DFT results

formula, symmetry, system, functional, remark, result
*NBN → *BN + *N over Mo(321), -, -, rev-vdW-DF2, -, N-B distance in the transition state (breaking bond) 2.19 Å; magnitude of the transition state's imaginary frequency (rigid slab) 238 cm-1; net Bader charge on the adsorbate in the transition state -2.17 e; zero-point correction to the forward barrier -0.04 eV
gaseous Ir(NO), -, name: nitrosyliridium, PBE0-D3(BJ)//ωB97X-D3(BJ), "not checked against measurements; the double hybrid and the other functionals disagree; includes a large, rough spin-orbit shift", vertical ionization energy 8.27 eV; adiabatic ionization energy 8.15 eV
Si36F8O68 model of FSG (SiOF) containing 7 atom % F, -, "reaction Si-O + H2 → Si-H + H-O of one molecule with one Si-O bond, scission of one 1.63 Å bond chosen for its low-energy product, with 4 O around the attacked silicon and 2 Si subtending 123° at the leaving oxygen", r²SCAN on r²SCAN+rVV10 geometries, not checked against measurements; the glass is a bond-switching model, energy of the molecule beside the bond before it reacts (relative to the free gas and the empty glass) 0.07 eV
the gas-phase dissociative electron attachment e⁻ + SiF2Br → SiFBr⁻ + F, -, -, CCSD(T)//ωB97X-D3(BJ), not checked against measurements, thermochemical threshold energy at 0 K 3.68 eV
pre-reactive complex for gas-phase ligand exchange between RhCl(CO)2 and SiH3N(CH3)2 to give Rh(N(CH3)2)(CO)2 and SiH3Cl, -, singlet state, ωB97M-V//ωB97X-D3(BJ), not checked against measurements, enthalpy at 298 K relative to the separated reactants -137.6 kJ/mol
β-Si3N4(0001) with 6.0 OH and 6.0 NH per nm², -, "reaction O-H* + Ru(tmm)(CO)3 → O-Ru(CO)3(tmm·H)* (Ru(tmm)(CO)3 = tricarbonyl(trimethylenemethane)ruthenium) at a full inhibitor layer of bis(dimethylamino)dimethylsilane (bound by SiMe2(NMe2)2 + H* → SiC4H12N* + C2H7N; 2.0 per nm²), 1.50 nm² cell, gas at 10 Pa", transition-state theory on HSE06-D3(BJ)//r²SCAN+rVV10, "not checked against measurements; a structure isn't fully relaxed; from a constrained structure, not a true saddle; the slab has a lower form; with estimated vibrations", log10 of the rate constant of the reaction from the adsorbed state in s⁻¹ (250 °C) -27.3
interstitial Mo in a-Si:H with 10 at.% H, -, EF = Eg/2 above the VBM, HSE06 on r²SCAN geometries, not checked against measurements; a learned potential made the glass; no lower charge was tried, most stable charge state 0.00 e
low-density amorphous InGaZnO4 (4.75 g/cm³), -, "Zn atom (bonded to 4 O; 2.61 Å from the defect) at interstitial H (charge -1; as a hydroxyl; nearest metals Zn at 2.6 Å, Zn at 2.6 Å, In at 2.7 Å, Ga at 2.8 Å and Ga at 3.1 Å)", DFT (r2SCAN), "such values missed their lab check; a learned potential made the glass; metals trap two of the electrons, and in HSE06 such forms are almost never as stable as charge +1", quadrupole coupling C_Q of ⁶⁷Zn 29.6 MHz; field-gradient asymmetry η 0.48
polar orthorhombic Hf0.5Zr0.5O2 (space group 29) with cation-site Y at 6.25% and compensating O vacancies on 1.56% of the O sublattice, -, "(001) growth plane, -1% biaxial strain, disorder represented by a single quasi-random Hf15Zr15Y2O63 supercell", r²SCAN+rVV10, -, mean Bader charge of Y 2.23 e; mean Bader charge of Hf 2.73 e; mean Bader charge of Zr 2.68 e; mean Bader charge of O -1.36 e
ion-pair production in the gas phase (e + SbO2(OH) → SbO2⁺ + OH⁻ + e), -, -, ωB97M-V//ωB97X-D3(BJ), "not checked against measurements; unsure, as CCSD(T) disagrees; a ground state's spin is unsure", thermochemical threshold energy at 0 K 11.04 eV
reaction ZrF(OH)3(g) + e⁻ → ZrF(OH)2⁻(g) + OH(g), -, -, ωB97M-V//ωB97X-D3(BJ), not checked against measurements, thermochemical threshold energy at 0 K 4.98 eV
gas-phase reaction AsMe2(NH2) → AsMe2 + NH2, -, -, a collision-limit estimate on ωB97M-V//PBE0-D3(BJ), not checked against measurements, log10 of an upper bound on the high-pressure rate constant in s⁻¹ (200 °C) -13.7; log10 of an upper bound on the high-pressure rate constant in s⁻¹ (300 °C) -8.2; log10 of an upper bound on the high-pressure rate constant in s⁻¹ (400 °C) -4.3
one H substituting for O in amorphous In-Sn-Zn oxide (In:Sn:Zn = 3:1:2), -, avg. over sites, HSE06 (relaxed in HSE06) + transition-state theory with r²SCAN prefactors, a learned potential made the glass; not checked against measurements; in r2SCAN it would probably ionise first at some sites, "log10 of the lowest-barrier hop's rate per second (charge +1, H moves among the metals, at 100 °C) -6.6; log10 of the lowest-barrier hop's rate per second (charge +1, H moves among the metals, at 250 °C) -1.0; log10 of the lowest-barrier hop's rate per second (charge +1, H moves among the metals, at 400 °C) 2.2"
amorphous oxide with a metal composition of In:Ga:Zn = 5:1:6, -, "90 O atoms, defect-free, melt-quenched sample 4", DFT (r2SCAN), not checked against measurements; a learned potential made the glass, standard deviation over atoms of the initial-state O 1s shift 0.29 eV; lowest initial-state O 1s binding-energy shift (relative to their mean) -0.69 eV; highest initial-state O 1s binding-energy shift (relative to their mean) 1.01 eV
gas-phase abstraction Ir(MeCp)(chd) + CH3 → Ir(cyclo[C(CH2)CHCHCHCH])(chd) + CH4, -, "chd: 1,3-cyclohexadiene", ωB97X-D3(BJ), -, "activation entropy at 298 K and 1 bar (from separated reactants, doublet path) -143.9 J/(mol K); zero-point contribution to the activation enthalpy (from separated reactants, doublet path) -2.4 kJ/mol"
"rearranged form of bare β-Ga2O3(010), after replacing 10.2 O per nm² by S", -, A = 1.37 nm² per surface cell, HSE06//r²SCAN+rVV10, "a rebuilt layer, which a real surface needn't reach", highest occupied level of the slab's upper half (relative to vacuum) -7.17 eV; lowest unoccupied level of the slab's upper half (relative to vacuum) -3.59 eV
the reaction SiH3N(CH3)2* → SiH2N(CH3)2* + H* on Si-terminated NbSi2(10-12), -, -, r²SCAN+rVV10//rev-vdW-DF2, the same calculation in rev-vdW-DF2 missed its lab check; it probably has a faster way to split, activation barrier from the adsorbed reactant 0.06 eV; energy of the transition state relative to the gas-phase reactant -1.78 eV
wurtzite ZnO with 8.33% Li and 8.33% In on the cation sublattice, -, "σ = 0, single SQS configuration, Zn40Li4In4O48", DFT-LDA, "not checked against measurements; the gap is narrow, which makes responses unsure", longitudinal sound speed along c at open circuit 5.80 km/s
"aniline adsorbed on amorphous Si2N2O with 1.7 NH2, 3.4 OH and 3.4 NH per nm²", -, "molecular adsorbate, areal density 0.85 nm⁻²", ωB97M-V//r²SCAN+rVV10, "not checked against measurements; one small patch, and a learned potential made the glass; the surface is metastable, as it has a lower form", adsorption energy (negative if bound) -0.78 eV
a (110) superlattice of perovskite SrTiO3 and BaTiO3, -, "1 and 3 cation planes in turn, stress-free, space group Pm", r²SCAN+rVV10, not checked against measurements, largest displacement of O from its ideal site 0.07 Å
atomic hydrogen adsorbed on rhodium (111) with silicon preadsorbed at 15.9 atoms/nm², -, lateral cell area: 1.57 nm², optB88-vdW//rev-vdW-DF2, the same calculation in rev-vdW-DF2 missed its lab check on clean surfaces, formation energy (against H2(g)) -0.02 eV
the reaction CH3N(C)CHC* → CH3NC* + CHC* on Al/Co-terminated CoAl(110), -, -, harmonic transition-state theory on rev-vdW-DF2, this method missed its lab check on barriers; the program warned about an electronic state; a much lower path may exist, log10 of the forward rate constant in s⁻¹ (200 °C) -1.4; log10 of the forward rate constant in s⁻¹ (300 °C) 1.2; log10 of the forward rate constant in s⁻¹ (400 °C) 3.0
α-cristobalite SiO2(101) with 4.9 single silanols per nm², -, "surface O atom (bonded to H, and to O of the adsorbate; accepting an H bond from O, donating an H bond to O; 0.1 Å above the adsorbate-free surface's top heavy atom) beside reacted atomic O (turned into HO2 (with OH from the slab, on Si)), coverage 0.61 per nm²", HSE06 ΔSCF on r²SCAN+rVV10 geometries, "its lab check passed, but had no case like this; other products may be lower; less sure, as electrons probably drifted into a level that the hole pulls down", "core-level O 1s binding energy (from the vacuum level of the adsorbate-free surface, calibrated to one measured line) 539.77 eV; core-level O 1s binding-energy shift (relative to the substrate's own line) 1.82 eV"
β-ZrF4(100) slab with one ZrF4 unit added, -, "reaction Zr* + 4 F* + 2 Sn(acac)2(g) → ZrF2(acac)2(g) + 2 SnF(acac)(g) at the added Zr atom (originally bonded to 6 F), A = 1.54 nm² per surface cell", rev-vdW-DF2//r²SCAN+rVV10, r2SCAN+rVV10 missed its lab check on which materials etch, overall reaction energy per atom removed 0.58 eV
Ag, Fm-3m, "free-standing 1.31 nm diameter [100] nanowire, 32 atoms per repeat", DFT (r2SCAN), not checked against measurements, excess energy over the bulk crystal (0 K) 0.365 eV/atom; excess energy per nominal surface area (0 K) 1.11 J/m²
wurtzite AlN doped with 16.7% Y on the cation sites, -, "(0001) growth plane, +2% biaxial strain, disorder represented by a single quasi-random Al40Y8N48 supercell", DFT-LDA, the same calculation in r2SCAN+rVV10 missed its lab check, optical permittivity perpendicular to c 5.10; optical permittivity along c 5.25
"acetic acid adsorbed on Si(110), with one H on each top Si atom", -, "molecular adsorbate, areal density 0.80 nm⁻²", HSE06-D3//r²SCAN+rVV10, "not checked against measurements; at best metastable, as a reacted form is lower in r2SCAN+rVV10", adsorption energy (negative if bound) -0.26 eV
amorphous InZnO_x (In/Zn = 1/1), -, "In atom (bonded to 5 O; 3.10 Å from the defect) at interstitial H (charge -1; as H on metal; nearest metals Zn at 1.8 Å, In at 1.9 Å, Zn at 2.0 Å, Zn at 3.0 Å and In at 3.1 Å)", DFT (r2SCAN), "such values missed their lab check, which had only other elements; a learned potential made the glass; it may ionize in a larger cell; usually not the lowest form at this charge; the sign means little, as η is near 1", quadrupole coupling C_Q of ¹¹⁵In -179 MHz; field-gradient asymmetry η 0.98
C adlayer on the mixed Co/Si-terminated CoSi2(110) surface, -, lateral cell area: 1.21 nm², rev-vdW-DF2, the surface itself rearranges; at best metastable in rev-vdW-DF2, work function (9.1 per nm²) 5.13 eV; mean Bader charge per adsorbate (9.1 per nm²) -2.05 e
cleavage of the Si–Si bond in the Si cluster model SiH(SiH3)(OH)-SiH3 by aqueous HF2⁻, -, "1 M etchant, 3 more waters treated explicitly, associative channel", r²SCAN-D4/SMD//B3LYP-D4, this method missed its lab check; the change with temperature is unreliable, "log10 of the Eyring rate per bond in s⁻¹ (80 °C, 1 mol/L of etchant) 2.5"
a free-standing (011) film of 8 cation layers cut from polar orthorhombic (Pca21) HfO2, -, "polar axis c, with 3 × (O added as a peroxide) on each face per 37 Å² cell", r²SCAN+rVV10, not checked against measurements; rough, energy of a triplet state above the singlet 3.5 eV
gaseous IrCl3Br, -, name: bromotrichloroiridium, ωB97X-D3(BJ), a ground state's spin is unsure, Hirshfeld charge on the Ir atom 0.34 e; Hirshfeld charge on each Cl atom -0.09 e; Hirshfeld charge on the Br atom -0.05 e; Hirshfeld spin population on the Ir atom 1.88; Hirshfeld spin population on each Cl atom 0.28; Hirshfeld spin population on the Br atom 0.30